Relaxed structures from a DFT study of these cases:
- interstitial Cl in CaSi2 (R-3m)
- interstitial Cl next to a vacancy of Ca in CaSi2 (R-3m)
- interstitial Cl next to a vacancy of Si in CaSi2 (R-3m)
- off-center Cl on Si's site in CaSi2 (R-3m)

They can include metastable forms and reference structures, such as a clean host or a free molecule. Learned potentials proposed many of the starting structures, and made any amorphous part.

A periodic cell (Ca64ClSi128), relaxed in r2SCAN:
193
Lattice="7.7393 13.4049 0 7.7393 -13.4049 0 0 -8.9366 -20.207" pbc="T T T"
Si 7.739 -20.105 -19.797
Si 5.806 -16.757 -19.797
Si 9.672 -16.757 -19.797
Si 3.87 -13.409 -19.796
Si 7.739 -13.407 -19.798
Si 11.609 -13.409 -19.796
Si 1.932 -10.052 -19.796
Si 5.801 -10.056 -19.794
Si 9.677 -10.056 -19.794
Si 13.547 -10.052 -19.796
Si 3.868 -6.702 -19.798
Si 7.739 -6.699 -19.794
Si 11.61 -6.702 -19.798
Si 5.801 -3.349 -19.796
Si 9.677 -3.349 -19.796
Si 7.739 0 -19.8
Ca 7.739 -15.64 -17.78
Ca 5.803 -12.293 -17.789
Ca 9.676 -12.293 -17.789
Ca 3.864 -8.936 -17.789
Ca 7.739 -8.937 -17.808
Ca 11.614 -8.936 -17.789
Ca 1.934 -5.585 -17.78
Ca 5.801 -5.581 -17.789
Ca 9.678 -5.581 -17.789
Ca 13.545 -5.585 -17.78
Ca 3.866 -2.236 -17.782
Ca 7.739 -2.234 -17.789
Ca 11.613 -2.236 -17.782
Ca 5.805 1.117 -17.789
Ca 9.674 1.117 -17.789
Ca 7.739 4.472 -17.782
Si 3.866 -11.173 -15.651
Si 7.739 -11.181 -15.676
Si 11.612 -11.173 -15.651
Si 5.795 -7.814 -15.676
Si 9.683 -7.814 -15.676
Si 7.739 -4.464 -15.651
Si 7.739 -17.873 -15.631
Si 5.804 -14.525 -15.64
Si 9.674 -14.525 -15.64
Si 1.932 -7.818 -15.64
Si 13.547 -7.818 -15.64
Si 3.867 -4.467 -15.64
Si 11.612 -4.467 -15.64
Si 5.803 -1.118 -15.645
Si 9.676 -1.118 -15.645
Si 7.739 2.236 -15.645
Si 7.739 -8.937 -14.759
Si 7.739 -15.638 -14.681
Si 5.804 -12.289 -14.698
Si 9.675 -12.289 -14.698
Si 3.868 -8.937 -14.698
Si 11.61 -8.937 -14.698
Si 1.936 -5.586 -14.681
Si 5.804 -5.584 -14.698
Si 9.675 -5.584 -14.698
Si 13.543 -5.586 -14.681
Si 3.87 -2.234 -14.685
Si 7.739 -2.23 -14.698
Si 11.609 -2.234 -14.685
Si 5.808 1.115 -14.698
Si 9.67 1.115 -14.698
Si 7.739 4.468 -14.685
Ca 3.845 -11.185 -12.562
Ca 11.634 -11.185 -12.562
Ca 7.739 -11.149 -12.604
Ca 5.823 -7.83 -12.604
Ca 9.655 -7.83 -12.604
Ca 7.739 -4.44 -12.562
Ca 7.739 -17.873 -12.53
Ca 5.803 -14.519 -12.539
Ca 9.676 -14.519 -12.539
Ca 1.937 -7.822 -12.539
Ca 13.542 -7.822 -12.539
Ca 3.873 -4.469 -12.539
Ca 11.605 -4.469 -12.539
Ca 5.811 -1.113 -12.545
Ca 9.668 -1.113 -12.545
Ca 7.739 2.227 -12.545
Si 5.732 -10.096 -10.558
Si 9.747 -10.096 -10.558
Si 7.739 -6.619 -10.558
Si 7.739 -13.398 -10.517
Si 7.739 -8.937 -10.523
Si 3.875 -6.706 -10.517
Si 11.603 -6.706 -10.517
Si 1.936 -3.351 -10.505
Si 13.543 -3.351 -10.505
Si 5.804 -3.335 -10.52
Si 9.674 -3.335 -10.52
Si 3.883 -0.008 -10.52
Si 7.739 0 -10.506
Si 11.595 -0.008 -10.52
Si 5.818 3.344 -10.52
Si 9.66 3.344 -10.52
Si 7.739 6.701 -10.505
Si 7.739 -15.633 -9.689
Si 5.782 -12.303 -9.707
Si 9.697 -12.303 -9.707
Si 3.845 -8.949 -9.707
Si 11.633 -8.949 -9.707
Si 1.94 -5.588 -9.689
Si 5.803 -5.558 -9.707
Si 9.676 -5.558 -9.707
Si 13.539 -5.588 -9.689
Si 3.873 -2.232 -9.694
Si 7.739 -2.232 -9.688
Si 11.605 -2.232 -9.694
Si 5.806 1.116 -9.688
Si 9.672 1.116 -9.688
Si 7.739 4.464 -9.694
Ca 3.854 -4.439 -7.652
Ca 11.624 -4.439 -7.652
Ca 1.952 -1.145 -7.652
Ca 5.807 -1.116 -7.657
Ca 9.672 -1.116 -7.657
Ca 13.526 -1.145 -7.652
Ca 7.739 2.232 -7.657
Ca 5.837 5.584 -7.652
Ca 9.641 5.584 -7.652
Ca 7.739 8.937 -7.661
Ca 7.739 -11.451 -7.646
Cl 7.739 -8.937 -7.616
Ca 5.562 -7.68 -7.646
Ca 9.917 -7.68 -7.646
Ca 7.739 -4.469 -7.644
Ca 3.869 2.235 -7.644
Ca 11.61 2.235 -7.644
Si 7.739 -13.45 -5.471
Si 5.74 -10.091 -5.485
Si 9.738 -10.091 -5.485
Si 3.83 -6.68 -5.471
Si 11.648 -6.68 -5.471
Si 7.739 -6.628 -5.485
Si 1.934 -3.352 -5.5
Si 13.545 -3.352 -5.5
Si 5.809 -3.35 -5.499
Si 9.67 -3.35 -5.499
Si 3.873 0.003 -5.499
Si 7.739 0 -5.507
Si 11.606 0.003 -5.499
Si 5.804 3.347 -5.499
Si 9.675 3.347 -5.499
Si 7.739 6.704 -5.5
Si 7.739 -11.176 -4.573
Si 5.8 -7.817 -4.573
Si 9.678 -7.817 -4.573
Si 5.803 -1.118 -4.555
Si 9.676 -1.118 -4.555
Si 7.739 2.236 -4.555
Si 7.739 8.937 -4.551
Si 3.867 -4.451 -4.539
Si 11.612 -4.451 -4.539
Si 7.739 -4.428 -4.505
Si 1.948 -1.128 -4.539
Si 13.531 -1.128 -4.539
Si 3.905 2.214 -4.505
Si 11.574 2.214 -4.505
Si 5.821 5.579 -4.539
Si 9.658 5.579 -4.539
Ca 7.739 -13.4 -2.408
Ca 5.802 -10.055 -2.415
Ca 9.676 -10.055 -2.415
Ca 3.874 -6.705 -2.408
Ca 7.739 -6.7 -2.415
Ca 11.605 -6.705 -2.408
Ca 1.934 -3.352 -2.402
Ca 13.545 -3.352 -2.402
Ca 5.803 -3.34 -2.398
Ca 9.675 -3.34 -2.398
Ca 3.879 -0.007 -2.398
Ca 7.739 0 -2.411
Ca 11.6 -0.007 -2.398
Ca 5.815 3.346 -2.398
Ca 9.664 3.346 -2.398
Ca 7.739 6.703 -2.402
Si 7.739 -8.937 -0.401
Si 5.806 -5.587 -0.398
Si 9.673 -5.587 -0.398
Si 3.866 -2.236 -0.388
Si 7.739 -2.232 -0.388
Si 11.613 -2.236 -0.388
Si 1.934 1.119 -0.398
Si 5.807 1.116 -0.388
Si 9.672 1.116 -0.388
Si 13.544 1.119 -0.398
Si 3.868 4.468 -0.398
Si 7.739 4.472 -0.388
Si 11.61 4.468 -0.398
Si 5.803 7.819 -0.398
Si 9.675 7.819 -0.398
Si 7.739 11.172 -0.398

A periodic cell (Ca63ClSi128), relaxed in r2SCAN:
192
Lattice="7.7393 13.4049 0 7.7393 -13.4049 0 0 -8.9366 -20.207" pbc="T T T"
Si 9.663 -16.765 -19.763
Si 7.726 -13.41 -19.763
Si 11.552 -13.438 -19.783
Si 1.935 -10.053 -19.816
Si 5.8 -10.059 -19.799
Si 9.668 -10.062 -19.797
Si 13.521 -10.084 -19.8
Si 3.863 -6.704 -19.799
Si 7.733 -6.706 -19.798
Si 11.603 -6.711 -19.79
Si 5.794 -3.353 -19.797
Si 9.663 -3.352 -19.79
Si 7.702 -0.004 -19.8
Si 7.732 -20.148 -19.701
Si 5.791 -16.764 -19.696
Si 3.831 -13.391 -19.701
Ca 5.797 -12.299 -17.764
Ca 9.66 -12.295 -17.768
Ca 3.864 -8.94 -17.777
Ca 7.734 -8.942 -17.773
Ca 11.602 -8.943 -17.772
Ca 1.922 -5.587 -17.764
Ca 5.797 -5.587 -17.773
Ca 9.671 -5.587 -17.772
Ca 3.857 -2.243 -17.768
Ca 7.73 -2.237 -17.772
Ca 5.773 1.099 -17.78
Ca 9.639 1.126 -17.764
Ca 7.729 4.434 -17.764
Ca 7.735 -15.642 -17.748
Ca 13.541 -5.598 -17.744
Ca 11.597 -2.23 -17.744
Si 7.738 -17.876 -15.61
Si 5.801 -14.522 -15.61
Si 9.669 -14.525 -15.617
Si 3.865 -11.169 -15.626
Si 7.734 -11.172 -15.623
Si 11.601 -11.172 -15.627
Si 1.934 -7.824 -15.626
Si 5.802 -7.821 -15.627
Si 9.672 -7.821 -15.627
Si 13.539 -7.826 -15.62
Si 3.866 -4.472 -15.623
Si 7.737 -4.47 -15.627
Si 11.603 -4.472 -15.615
Si 5.799 -1.123 -15.627
Si 9.666 -1.118 -15.62
Si 7.729 2.228 -15.623
Si 7.737 -15.641 -14.659
Si 5.799 -12.285 -14.668
Si 9.669 -12.29 -14.67
Si 3.869 -8.937 -14.673
Si 7.737 -8.937 -14.674
Si 11.605 -8.94 -14.672
Si 1.934 -5.591 -14.668
Si 5.803 -5.587 -14.674
Si 9.669 -5.588 -14.671
Si 13.54 -5.59 -14.664
Si 3.866 -2.237 -14.67
Si 7.734 -2.236 -14.672
Si 11.603 -2.235 -14.664
Si 5.796 1.112 -14.679
Si 9.67 1.117 -14.674
Si 7.738 4.465 -14.674
Ca 7.742 -17.875 -12.521
Ca 5.804 -14.519 -12.521
Ca 9.676 -14.521 -12.521
Ca 3.87 -11.167 -12.532
Ca 7.743 -11.169 -12.53
Ca 11.619 -11.174 -12.537
Ca 1.938 -7.821 -12.532
Ca 5.807 -7.818 -12.533
Ca 9.679 -7.82 -12.536
Ca 13.551 -7.822 -12.529
Ca 3.873 -4.466 -12.53
Ca 7.741 -4.464 -12.536
Ca 11.609 -4.468 -12.525
Ca 5.807 -1.107 -12.537
Ca 9.675 -1.11 -12.529
Ca 7.74 2.235 -12.539
Si 7.742 -13.402 -10.508
Si 5.81 -10.054 -10.525
Si 9.702 -10.063 -10.533
Si 3.872 -6.698 -10.525
Si 7.749 -6.697 -10.533
Si 11.624 -6.704 -10.525
Si 1.939 -3.35 -10.508
Si 5.81 -3.322 -10.533
Si 9.681 -3.337 -10.525
Si 13.55 -3.347 -10.509
Si 3.877 0.004 -10.517
Si 7.746 0.016 -10.522
Si 11.614 0.009 -10.51
Si 5.822 3.349 -10.522
Si 9.671 3.349 -10.526
Si 7.75 6.702 -10.51
Si 7.769 -8.947 -9.757
Si 5.811 -5.555 -9.757
Si 7.745 -15.636 -9.695
Si 5.809 -12.281 -9.696
Si 9.683 -12.29 -9.706
Si 3.863 -8.941 -9.732
Si 11.632 -8.941 -9.718
Si 1.943 -5.585 -9.696
Si 9.69 -5.576 -9.737
Si 13.554 -5.584 -9.705
Si 3.872 -2.225 -9.706
Si 7.747 -2.212 -9.718
Si 11.615 -2.225 -9.705
Si 5.811 1.121 -9.703
Si 9.678 1.125 -9.699
Si 7.748 4.468 -9.699
Ca 5.844 -7.796 -7.894
Ca 7.759 -11.167 -7.698
Ca 9.712 -7.82 -7.745
Ca 3.882 -4.453 -7.698
Ca 11.62 -4.462 -7.701
Ca 7.758 -4.435 -7.745
Ca 1.943 -1.112 -7.677
Ca 5.806 -1.107 -7.683
Ca 9.685 -1.103 -7.685
Ca 13.549 -1.111 -7.677
Ca 3.879 2.231 -7.683
Ca 7.742 2.236 -7.672
Ca 11.611 2.246 -7.68
Ca 5.822 5.587 -7.685
Ca 9.685 5.581 -7.68
Ca 7.748 8.938 -7.677
Si 7.858 -6.634 -5.723
Si 9.688 -10.047 -5.575
Si 11.628 -6.701 -5.578
Si 5.817 -3.343 -5.575
Si 9.685 -3.335 -5.578
Si 7.742 -13.399 -5.532
Si 5.813 -10.064 -5.542
Si 3.865 -6.69 -5.542
Si 1.942 -3.352 -5.532
Si 13.551 -3.347 -5.535
Si 3.879 0.006 -5.526
Si 7.743 0.001 -5.528
Si 11.617 0.014 -5.528
Si 5.807 3.354 -5.528
Si 9.676 3.352 -5.521
Si 7.755 6.702 -5.528
Si 5.9 -7.764 -4.963
Si 7.761 -11.153 -4.593
Si 9.679 -7.809 -4.641
Si 3.896 -4.459 -4.593
Si 7.751 -4.469 -4.641
Si 11.606 -4.47 -4.612
Si 1.942 -1.113 -4.579
Si 5.808 -1.131 -4.58
Si 9.683 -1.119 -4.586
Si 13.548 -1.112 -4.577
Si 3.86 2.244 -4.58
Si 7.739 2.234 -4.57
Si 11.613 2.249 -4.562
Si 5.807 5.594 -4.586
Si 9.689 5.581 -4.562
Si 7.746 8.937 -4.577
Cl 6.408 -7.471 -2.862
Ca 11.515 -6.706 -2.465
Ca 9.624 -3.43 -2.465
Ca 7.741 -13.401 -2.43
Ca 5.83 -10.088 -2.369
Ca 9.617 -9.952 -2.435
Ca 3.853 -6.663 -2.369
Ca 5.864 -3.452 -2.435
Ca 1.939 -3.352 -2.43
Ca 13.527 -3.361 -2.439
Ca 3.866 -0.002 -2.428
Ca 7.737 -0.019 -2.431
Ca 11.606 -0.017 -2.42
Ca 5.787 3.358 -2.431
Ca 9.679 3.354 -2.412
Ca 7.723 6.709 -2.42
Si 9.602 -5.627 -0.451
Si 3.875 -2.257 -0.407
Si 11.581 -2.272 -0.413
Si 7.734 -2.25 -0.399
Si 1.918 1.133 -0.407
Si 5.799 1.114 -0.411
Si 9.667 1.11 -0.406
Si 13.545 1.095 -0.372
Si 3.854 4.472 -0.399
Si 7.73 4.466 -0.406
Si 11.615 4.472 -0.377
Si 5.758 7.814 -0.413
Si 9.656 7.832 -0.372
Si 7.73 11.165 -0.412
Si 7.723 -8.971 -0.295
Si 5.767 -5.582 -0.295

A periodic cell (Ca63ClSi128), relaxed in r2SCAN:
192
Lattice="7.7393 13.4049 0 7.7393 -13.4049 0 0 -8.9366 -20.207" pbc="T T T"
Si 11.576 -13.424 -19.872
Si 7.74 -20.094 -19.76
Si 5.811 -16.752 -19.771
Si 3.881 -13.411 -19.76
Si 5.807 -10.056 -19.797
Si 13.537 -10.055 -19.812
Si 1.943 -10.049 -19.823
Si 9.671 -10.05 -19.793
Si 3.868 -6.699 -19.797
Si 7.738 -6.703 -19.803
Si 11.61 -6.702 -19.802
Si 5.806 -3.356 -19.793
Si 9.675 -3.35 -19.802
Si 7.734 -0.005 -19.812
Si 9.67 -16.842 -19.643
Si 7.663 -13.366 -19.643
Ca 3.868 -8.938 -17.777
Ca 7.734 -8.934 -17.771
Ca 11.611 -8.933 -17.778
Ca 5.804 -5.591 -17.771
Ca 9.674 -5.585 -17.776
Ca 13.545 -5.584 -17.77
Ca 7.744 -2.234 -17.778
Ca 11.611 -2.234 -17.77
Ca 5.793 1.11 -17.793
Ca 9.664 1.118 -17.785
Ca 7.735 4.459 -17.785
Ca 7.709 -15.657 -17.714
Ca 5.762 -12.267 -17.723
Ca 9.665 -12.261 -17.731
Ca 1.931 -5.632 -17.723
Ca 3.889 -2.255 -17.731
Si 7.734 -17.881 -15.604
Si 5.795 -14.523 -15.604
Si 9.673 -14.523 -15.605
Si 3.858 -11.166 -15.613
Si 7.732 -11.164 -15.61
Si 11.608 -11.174 -15.627
Si 1.933 -7.832 -15.613
Si 5.802 -7.821 -15.623
Si 9.671 -7.82 -15.63
Si 13.542 -7.821 -15.628
Si 3.872 -4.477 -15.61
Si 7.738 -4.47 -15.63
Si 11.606 -4.47 -15.624
Si 5.801 -1.117 -15.627
Si 9.672 -1.117 -15.628
Si 7.732 2.23 -15.634
Si 7.737 -15.641 -14.651
Si 5.796 -12.285 -14.656
Si 9.671 -12.286 -14.658
Si 3.87 -8.936 -14.664
Si 7.738 -8.931 -14.666
Si 11.607 -8.938 -14.678
Si 1.933 -5.594 -14.656
Si 5.808 -5.589 -14.666
Si 9.672 -5.586 -14.675
Si 13.536 -5.591 -14.666
Si 3.869 -2.238 -14.658
Si 7.737 -2.235 -14.678
Si 11.6 -2.238 -14.666
Si 5.803 1.116 -14.677
Si 9.664 1.116 -14.675
Si 7.733 4.461 -14.675
Ca 7.737 -17.877 -12.52
Ca 5.8 -14.522 -12.52
Ca 9.676 -14.521 -12.519
Ca 3.865 -11.169 -12.523
Ca 7.739 -11.167 -12.521
Ca 11.612 -11.168 -12.531
Ca 1.934 -7.824 -12.523
Ca 5.806 -7.819 -12.526
Ca 9.675 -7.819 -12.532
Ca 13.543 -7.822 -12.532
Ca 3.872 -4.471 -12.521
Ca 7.74 -4.467 -12.532
Ca 11.607 -4.47 -12.528
Ca 5.808 -1.116 -12.531
Ca 9.671 -1.117 -12.532
Ca 7.74 2.234 -12.53
Si 7.739 -13.406 -10.514
Si 5.804 -10.053 -10.513
Si 9.678 -10.053 -10.515
Si 3.87 -6.703 -10.513
Si 7.742 -6.701 -10.517
Si 11.613 -6.703 -10.518
Si 1.934 -3.351 -10.514
Si 13.546 -3.35 -10.514
Si 5.807 -3.348 -10.515
Si 9.676 -3.347 -10.518
Si 3.875 0.003 -10.519
Si 7.744 0.002 -10.515
Si 11.606 0.003 -10.517
Si 5.809 3.354 -10.515
Si 9.68 3.355 -10.509
Si 7.74 6.699 -10.517
Si 7.741 -15.638 -9.701
Si 5.803 -12.288 -9.708
Si 9.677 -12.29 -9.712
Si 3.878 -8.932 -9.693
Si 7.74 -8.936 -9.71
Si 11.612 -8.936 -9.704
Si 1.933 -5.587 -9.708
Si 5.805 -5.585 -9.71
Si 9.679 -5.583 -9.715
Si 13.548 -5.585 -9.709
Si 3.87 -2.231 -9.712
Si 7.742 -2.232 -9.704
Si 11.611 -2.23 -9.709
Si 5.811 1.121 -9.708
Si 9.677 1.122 -9.7
Si 7.744 4.468 -9.7
Ca 7.738 -11.181 -7.699
Ca 5.833 -7.803 -7.663
Ca 9.668 -7.812 -7.699
Ca 3.86 -4.464 -7.699
Ca 7.743 -4.477 -7.699
Ca 11.621 -4.461 -7.699
Ca 1.94 -1.114 -7.681
Ca 5.801 -1.107 -7.694
Ca 9.682 -1.109 -7.687
Ca 13.546 -1.114 -7.682
Ca 3.877 2.226 -7.694
Ca 7.746 2.238 -7.677
Ca 11.618 2.241 -7.678
Ca 5.816 5.588 -7.687
Ca 9.684 5.59 -7.678
Ca 7.743 8.937 -7.682
Si 9.684 -10.089 -5.604
Si 5.813 -10.038 -5.553
Si 3.888 -6.702 -5.553
Si 11.63 -6.702 -5.579
Si 5.779 -3.326 -5.604
Si 9.685 -3.333 -5.579
Si 7.741 -13.404 -5.538
Si 7.764 -6.688 -5.481
Si 1.936 -3.35 -5.538
Si 13.551 -3.347 -5.546
Si 3.877 0.004 -5.539
Si 7.739 0.006 -5.54
Si 11.618 0.017 -5.538
Si 5.81 3.348 -5.54
Si 9.684 3.357 -5.528
Si 7.758 6.702 -5.538
Si 9.72 -7.873 -4.665
Si 7.716 -4.402 -4.665
Si 7.746 -11.163 -4.608
Si 5.825 -7.808 -4.582
Si 3.88 -4.466 -4.608
Si 11.615 -4.465 -4.61
Si 1.94 -1.114 -4.588
Si 5.803 -1.123 -4.596
Si 9.684 -1.106 -4.602
Si 13.546 -1.115 -4.586
Si 3.864 2.236 -4.596
Si 7.745 2.237 -4.579
Si 11.631 2.249 -4.584
Si 5.819 5.588 -4.602
Si 9.698 5.597 -4.584
Si 7.742 8.938 -4.586
Ca 9.645 -9.98 -2.472
Ca 11.617 -6.731 -2.496
Ca 5.854 -3.414 -2.472
Ca 13.535 -3.356 -2.45
Ca 9.653 -3.33 -2.496
Ca 7.743 -13.391 -2.443
Ca 5.855 -9.973 -2.444
Ca 3.965 -6.699 -2.444
Ca 1.949 -3.355 -2.443
Ca 3.867 -0.001 -2.438
Ca 7.734 -0.011 -2.439
Ca 11.621 0.017 -2.444
Ca 5.792 3.353 -2.439
Ca 9.693 3.362 -2.437
Ca 7.76 6.704 -2.444
Cl 9.039 -5.952 -2.2
Si 7.752 -8.907 -0.401
Si 5.836 -5.589 -0.401
Si 3.884 -2.253 -0.414
Si 7.742 -2.254 -0.392
Si 11.593 -2.232 -0.422
Si 1.926 1.139 -0.414
Si 5.801 1.115 -0.408
Si 9.673 1.117 -0.416
Si 13.555 1.132 -0.409
Si 3.853 4.481 -0.392
Si 7.739 4.467 -0.416
Si 11.621 4.475 -0.399
Si 5.798 7.805 -0.422
Si 9.693 7.822 -0.409
Si 7.739 11.17 -0.42
Si 9.581 -5.639 -0.02

A periodic cell (Ca64ClSi127), relaxed in r2SCAN:
192
Lattice="7.7393 13.4049 0 7.7393 -13.4049 0 0 -8.9366 -20.207" pbc="T T T"
Si 7.739 -20.057 -19.766
Si 5.848 -16.781 -19.766
Si 9.631 -16.781 -19.766
Si 3.861 -13.377 -19.799
Si 7.739 -13.417 -19.818
Si 11.617 -13.377 -19.799
Si 1.955 -10.075 -19.799
Si 5.802 -10.055 -19.801
Si 9.677 -10.055 -19.801
Si 13.524 -10.075 -19.799
Si 3.859 -6.697 -19.818
Si 7.739 -6.699 -19.801
Si 11.619 -6.697 -19.818
Si 5.833 -3.358 -19.799
Si 9.646 -3.358 -19.799
Si 7.739 0 -19.792
Ca 7.739 -15.659 -17.811
Ca 5.808 -12.299 -17.782
Ca 9.671 -12.299 -17.782
Ca 3.861 -8.928 -17.782
Ca 7.739 -8.937 -17.778
Ca 11.617 -8.928 -17.782
Ca 1.917 -5.575 -17.811
Ca 5.793 -5.583 -17.782
Ca 9.686 -5.583 -17.782
Ca 13.561 -5.575 -17.811
Ca 3.872 -2.233 -17.809
Ca 7.739 -2.232 -17.771
Ca 11.606 -2.233 -17.809
Ca 5.806 1.116 -17.771
Ca 9.673 1.116 -17.771
Ca 7.739 4.465 -17.809
Si 7.739 -17.873 -15.63
Si 5.804 -14.522 -15.634
Si 9.675 -14.522 -15.634
Si 3.871 -11.17 -15.63
Si 7.739 -11.171 -15.631
Si 11.607 -11.17 -15.63
Si 1.934 -7.82 -15.634
Si 5.804 -7.819 -15.631
Si 9.674 -7.819 -15.631
Si 13.544 -7.82 -15.634
Si 3.87 -4.468 -15.634
Si 7.739 -4.47 -15.63
Si 11.609 -4.468 -15.634
Si 5.802 -1.118 -15.629
Si 9.676 -1.118 -15.629
Si 7.739 2.237 -15.629
Si 7.739 -15.639 -14.685
Si 5.805 -12.288 -14.679
Si 9.674 -12.288 -14.679
Si 3.869 -8.936 -14.679
Si 7.739 -8.937 -14.678
Si 11.609 -8.936 -14.679
Si 1.935 -5.586 -14.685
Si 5.804 -5.586 -14.679
Si 9.675 -5.586 -14.679
Si 13.543 -5.586 -14.685
Si 3.869 -2.235 -14.683
Si 7.739 -2.235 -14.677
Si 11.61 -2.235 -14.683
Si 5.804 1.117 -14.677
Si 9.675 1.117 -14.677
Si 7.739 4.47 -14.683
Ca 7.739 -17.873 -12.54
Ca 5.806 -14.522 -12.538
Ca 9.673 -14.522 -12.538
Ca 3.872 -11.169 -12.533
Ca 7.739 -11.169 -12.534
Ca 11.606 -11.169 -12.533
Ca 1.936 -7.818 -12.538
Ca 5.806 -7.82 -12.534
Ca 9.673 -7.82 -12.534
Ca 13.543 -7.818 -12.538
Ca 3.869 -4.47 -12.538
Ca 7.739 -4.472 -12.533
Ca 11.609 -4.47 -12.538
Ca 5.803 -1.118 -12.531
Ca 9.676 -1.118 -12.531
Ca 7.739 2.236 -12.531
Si 7.739 -13.405 -10.511
Si 5.806 -10.053 -10.508
Si 9.673 -10.053 -10.508
Si 3.87 -6.703 -10.511
Si 7.739 -6.704 -10.508
Si 11.609 -6.703 -10.511
Si 1.935 -3.351 -10.52
Si 5.805 -3.354 -10.512
Si 9.673 -3.354 -10.512
Si 13.543 -3.351 -10.52
Si 3.868 0.002 -10.512
Si 7.739 0 -10.507
Si 11.611 0.002 -10.512
Si 5.802 3.352 -10.512
Si 9.677 3.352 -10.512
Si 7.739 6.702 -10.52
Si 7.739 -15.642 -9.705
Si 5.806 -12.287 -9.693
Si 9.672 -12.287 -9.693
Si 3.871 -8.936 -9.693
Si 7.739 -8.937 -9.689
Si 11.607 -8.936 -9.693
Si 1.932 -5.584 -9.705
Si 5.805 -5.587 -9.693
Si 9.674 -5.587 -9.693
Si 13.546 -5.584 -9.705
Si 3.87 -2.234 -9.703
Si 7.739 -2.237 -9.694
Si 11.608 -2.234 -9.703
Si 5.802 1.118 -9.694
Si 9.676 1.118 -9.694
Si 7.739 4.467 -9.703
Ca 7.739 -11.171 -7.658
Ca 5.804 -7.819 -7.658
Ca 9.674 -7.819 -7.658
Ca 3.863 -4.464 -7.681
Ca 7.739 -4.474 -7.667
Ca 11.616 -4.464 -7.681
Ca 1.935 -1.125 -7.681
Ca 5.804 -1.117 -7.674
Ca 9.674 -1.117 -7.674
Ca 13.544 -1.125 -7.681
Ca 3.865 2.237 -7.667
Ca 7.739 2.234 -7.674
Ca 11.614 2.237 -7.667
Ca 5.811 5.589 -7.681
Ca 9.667 5.589 -7.681
Ca 7.739 8.937 -7.674
Si 7.739 -13.429 -5.561
Si 3.849 -6.69 -5.561
Si 11.63 -6.69 -5.561
Si 5.806 -10.053 -5.493
Si 9.673 -10.053 -5.493
Si 7.739 -6.704 -5.493
Si 1.938 -3.35 -5.526
Si 5.794 -3.343 -5.53
Si 9.684 -3.343 -5.53
Si 13.541 -3.35 -5.526
Si 3.872 -0.013 -5.53
Si 7.739 0 -5.52
Si 11.607 -0.013 -5.53
Si 5.817 3.356 -5.53
Si 9.662 3.356 -5.53
Si 7.739 6.699 -5.526
Si 7.739 -11.224 -4.574
Si 5.759 -7.793 -4.574
Si 9.72 -7.793 -4.574
Si 3.867 -4.475 -4.578
Si 11.611 -4.475 -4.578
Si 7.739 -4.434 -4.595
Si 1.928 -1.116 -4.578
Si 5.801 -1.119 -4.569
Si 9.678 -1.119 -4.569
Si 13.551 -1.116 -4.578
Si 3.9 2.217 -4.595
Si 7.739 2.238 -4.569
Si 11.579 2.217 -4.595
Si 5.8 5.591 -4.578
Si 9.679 5.591 -4.578
Si 7.739 8.937 -4.579
Ca 7.739 -13.387 -2.415
Ca 5.594 -10.175 -2.393
Ca 9.884 -10.175 -2.393
Ca 3.885 -6.711 -2.415
Ca 11.594 -6.711 -2.415
Ca 7.739 -6.46 -2.393
Ca 1.933 -3.352 -2.429
Ca 5.789 -3.356 -2.404
Ca 9.69 -3.356 -2.404
Ca 13.546 -3.352 -2.429
Ca 3.858 -0.011 -2.404
Ca 7.739 0 -2.425
Ca 11.621 -0.011 -2.404
Ca 5.808 3.367 -2.404
Ca 9.671 3.367 -2.404
Ca 7.739 6.705 -2.429
Cl 7.739 -8.937 -2.107
Si 3.865 -2.237 -0.407
Si 7.739 -2.236 -0.409
Si 11.614 -2.237 -0.407
Si 5.803 1.118 -0.409
Si 9.676 1.118 -0.409
Si 7.739 4.474 -0.407
Si 5.806 7.82 -0.396
Si 9.673 7.82 -0.396
Si 7.739 11.169 -0.396
Si 5.769 -5.63 -0.319
Si 9.71 -5.63 -0.319
Si 1.878 1.108 -0.319
Si 13.6 1.108 -0.319
Si 3.849 4.522 -0.319
Si 11.629 4.522 -0.319
